Compound; Symmetry; System; Method; Remark; Result
Mg2VSb3; Cmcm, #63; -; PBEsol+DMFT; -; "largest persistent d-electron local moment in the paramagnet 0.654 Bohr magnetons; max. d-shell μ_inst 2.144 Bohr magnetons; quasiparticle mass enhancement 1.439"
Y4CGe2; I4/mmm, #139; -; r2SCAN; -; formation energy per atom -0.8 eV/atom
C4H8N3O4As; P1; -; N12; doubtful; average electron effective mass 5.40 m0
Ga2SiO5; Pnma; -; MACE-MPA-0 (machine-learned potential); -; lowest optical phonon frequency at Γ (imaginary shown as negative) 84.68 cm⁻¹
TaNiGe; P4/nmm, #129; -; r2SCAN; -; "density ρ 12.25 g/cm3; mean nearest-neighbour distance 2.453 Å; cell parameter a 3.610 Å; unit cell dimension c 6.495 Å; minimum Ni–neighbor distance d_min 2.356 Å"
Hf6SnBi2; P-62m; P-62m order with 42% unlike pairs; rMS-RPBEl; -; DOS near EF (about ±0.4 eV) 0.654 states/eV per atom
Fe3Au5CoNi; Pm, #6; cell parameters taken from Fe3Pt5CoNi; r2SCAN; -; net magnetic moment μ 1.2 Bohr magnetons per atom
Zr3SnSe2Te6; P2/m; -; r2SCAN+rVV10; -; Sn-site bond length averaged over the 6 nearest neighbours 2.963 Å
CO2; P4_2/mnm, #136; -; r2SCAN0; -; calculated minimum direct energy gap 9.858 eV
Nb4AlC2; R-3m, #166; -; HSE06; -; formation energy per atom -0.6 eV/atom
TaNb2Co8Al; R3m, #160; FM; WC; -; "DOS near EF (about ±0.4 eV) 1.329 states/eV per atom; max. atomic spin moment ms 0.011 Bohr magnetons"
MnPt3Se8; C2/m; -; HSE06; -; max. atomic spin moment ms 3.873 Bohr magnetons
Ta3Hf2W3; Immm, #71; -; r2SCAN; -; "density ρ 16.79 g/cm3; mean nearest-neighbour distance 2.767 Å; cell parameter a 3.303 Å; length of lattice vector b 4.669 Å; unit cell dimension c 18.62 Å; Hf-site bond length averaged over the 14 nearest neighbours 3.108 Å"
SnW3S7Te; P3m1, #156; -; r2SCAN+D3(BJ); -; formation energy per atom -0.6 eV/atom
Hf3Zr3Ru4Ir2; P4/mmm, #123; -; PBEsol; -; V/N 17 Å3/atom
Li4UO5; I4/m, #87; -; HSE06; -; lowest optical phonon frequency at Γ (imaginary shown as negative) 159.1 cm⁻¹
HfZr; P-6m2, #187; +2% isotropic strain within the (0001) plane; rSCAN; -; V/N 23 Å3/atom
TiSe; P6_3/mmc, #194; -; HSEsol; -; calculated band-gap energy 0.0 eV
ScAlGe; Cmcm, #63; -; r2SCAN; -; DOS near EF (about ±0.2 eV) 0.284 states/eV per atom
Ba3SiS4O; R3m; at 1 GPa; HSE06; -; relative change in volume ΔV/V0 -2.344 %
Ba5SrLa2Zn8; I4/mmm, #139; -; PBEsol; -; V/N 29 Å3/atom
Y2Zn2Cu; C2/m, #12; -; PET-OMat-S (machine-learned potential); -; "polycrystalline shear modulus in the Voigt-Reuss-Hill approximation 18.97 GPa; VRH-averaged elastic modulus E 51.90 GPa; Poisson's ratio νH in the Hill approximation 0.368; speed of sound (longitudinal, polycrystalline) 3.918 km/s; transverse acoustic velocity vT in polycrystalline form 1.792 km/s; θD from elastic constants 218.2 K"
Tl4CdHgSi2Te8; P-42m, #111; -; PBEsol; -; optical transition energy (median) 2.945 eV
CdGeAs2; Amm2, #38; -; HSE06; -; DOS near EF (about ±0.4 eV) 0.190 states/eV per atom
SrBaAs; I4/mmm, #139; -; r2SCAN; -; DOS near EF (about ±0.2 eV) 0.366 states/eV per atom
Y2PdAu3Ga4; P-4m2, #115; cell parameters taken from Y2PdCu3Ga4; PET-OMat-S (machine-learned potential); -; "polycrystalline shear modulus in the Voigt-Reuss-Hill approximation 33.22 GPa; VRH-averaged elastic modulus E 93.43 GPa; single-crystal elastic constant C11 179.8 GPa; single-crystal elastic constant C12 146.2 GPa; single-crystal elastic constant C13 163.6 GPa; single-crystal elastic constant C33 221.3 GPa"
MnAu4Mg3; I4/mmm, #139; -; LDA; -; "DOS near EF (about ±0.2 eV) 0.344 states/eV per atom; spin polarisation in the vicinity of the Fermi level -15.19 %; max. atomic spin moment ms 3.793 Bohr magnetons"
Ag2PbSe3; Cmc2_1, #36; -; PBEsol; -; "density ρ 6.528 g/cm3; mean nearest-neighbour distance 2.594 Å; cell parameter a 12.93 Å; length of lattice vector b 7.372 Å; unit cell dimension c 7.042 Å; Pb-site bond length averaged over the 4 nearest neighbours 2.710 Å"
Cu2HgSiSeTe3; Cm, #8; -; SevenNet-0 (machine-learned potential); -; "polycrystalline shear modulus in the Voigt-Reuss-Hill approximation 11.43 GPa; VRH-averaged elastic modulus E 31.75 GPa; Poisson's ratio νH in the Hill approximation 0.389; speed of sound (longitudinal, polycrystalline) 3.179 km/s; transverse acoustic velocity vT in polycrystalline form 1.356 km/s; θD from elastic constants 151.5 K"
Mg3Hg2STe4; R3m, #160; +2% uniaxial strain parallel to [1-100]; HSE06; -; average transverse strain -0.644 %
CoAu5Ga2Bi2; P3m1; -; PBEsol; -; DOS near EF (about ±0.2 eV) 0.440 states/eV per atom
AgCd2SbSe4; Cm, #8; -; HSE06; -; Sb-site bond length averaged over the 4 nearest neighbours 2.765 Å